{"compound": "amorphous In-Zn oxide (In:Zn = 1:5)", "system": "O atom (of a hydroxyl; neighbours Zn at 2.01 Å (which has 4 O), Zn at 2.08 Å (5 O), In at 2.25 Å (5 O); H at 0.991 Å; 0.99 Å from the defect) at interstitial H (charge +1; as a hydroxyl; nearest metals Zn at 2.4 Å, In at 2.8 Å, Zn at 2.8 Å, Zn at 2.8 Å and In at 2.9 Å), 1 eV broadening, energy scale calibrated to ZnO's measured peak", "method": "r2SCAN with a full core hole", "remark": "such values missed their lab check; a learned potential made the glass; includes a lasting rearrangement of the glass", "onset energy of the oxygen K-edge NEXAFS spectrum at the 0.25 Mb level [eV]": 533.45, "centroid energy of the O K-edge absorption spectrum between 528 and 548 eV [eV]": 539.60, "energy of the 1st of 3 peaks in the oxygen K-edge X-ray absorption spectrum [eV]": 536.0, "energy of the 2nd of 3 maxima in the oxygen K-edge X-ray absorption spectrum [eV]": 539.1, "energy of the 3rd of 3 absorption maxima at the oxygen K edge [eV]": 547.1}
{"compound": "amorphous multicomponent oxide with In, Ga and Zn cations in a mole ratio of 2:1:3", "system": "O atom (neighbours Ga at 1.78 Å (which has 4 O), Zn at 1.88 Å (4 O), Zn at 1.97 Å (4 O)), quenched sample no. 7, free of defects, convolved with a 1 eV broadening function, energies calibrated on the observed peak of ZnO", "method": "LAK with a full core hole on r2SCAN geometries", "remark": "such values missed their lab check; a learned potential made the glass", "onset energy of the oxygen K-edge NEXAFS spectrum at the 0.25 Mb level [eV]": 531.96, "centroid energy of the O K-edge absorption spectrum between 528 and 548 eV [eV]": 538.77, "energy of the 1st of 2 peaks in the oxygen K-edge X-ray absorption spectrum [eV]": 534.7, "energy of the 2nd of 2 maxima in the oxygen K-edge X-ray absorption spectrum [eV]": 538.2}
{"compound": "amorphous InZnO_x (In/Zn = 5/1)", "system": "O atom (of those within 4 Å) whose 1s level changes most at an O vacancy (charge 0)", "method": "r2SCAN with half a core hole", "remark": "such values missed their lab check; a learned potential made the glass; most sites may ionize in a larger cell; some sites aren't minima in HSE06; some sites include a lasting rearrangement of the glass", "average O K-edge XAS onset for the 8 atoms with 3 In and 1 Zn nearest neighbors (σ_abs = 0.25 Mb, 1 eV broadening, calibrated against the measured peak of ZnO) [eV]": 531.19, "photon energy at which the O K-edge absorption cross-section rises to 0.25 Mb (mean of the 4 sites where the absorber is bonded to 4 In, 1 eV broadening, calibrated on the experimental ZnO peak) [eV]": 531.00, "center of gravity of the O K-edge absorption from 528 to 548 eV (mean of 21 sites, 1 eV broadening, energy scale calibrated to the measured ZnO peak) [eV]": 538.30, "normalized first moment of the O K-edge XAS over 528–548 eV (1 eV broadening, energy axis aligned to the experimental ZnO peak, lowest of 21 sites) [eV]": 537.58, "highest of 21 site-resolved oxygen K-edge absorption centroids (taken from 528 to 548 eV, spectra broadened by 1 eV and calibrated to the experimental ZnO peak) [eV]": 538.76, "O K-edge centroid scatter (1σ, 21 sites) [eV]": 0.30}
{"compound": "amorphous InGaO_x (In/Ga = 1/5)", "system": "O atom (neighbours Ga at 1.80 Å (which has 4 O), Ga at 1.82 Å (3 O); 2.64 Å from the defect) at an O vacancy (charge 0; the missing O was bonded to 1 In and 2 Ga; nearest metals Ga at 1.3 Å, Ga at 1.8 Å, In at 2.4 Å, Ga at 3.3 Å and Ga at 3.6 Å), 1 eV broadening applied, energy calibrant: measured ZnO peak", "method": "r2SCAN with a full core hole", "remark": "such values missed their lab check; a learned potential made the glass", "onset energy of the oxygen K-edge NEXAFS spectrum at the 0.25 Mb level [eV]": 531.46, "centroid energy of the O K-edge absorption spectrum between 528 and 548 eV [eV]": 538.93, "energy of the 1st of 5 peaks in the oxygen K-edge X-ray absorption spectrum [eV]": 533.0, "energy of the 2nd of 5 maxima in the oxygen K-edge X-ray absorption spectrum [eV]": 535.4, "energy of the 3rd of 5 absorption maxima at the oxygen K edge [eV]": 538.4, "O K-edge XANES peak energy (peak 4 of 5) [eV]": 540.4}